Computed values

We ran rVV10 on a sheet of monoclinic InGaSe2 [Pm, #6] (1 layer) and found that its E_vac − E_VBM is 6.0 eV.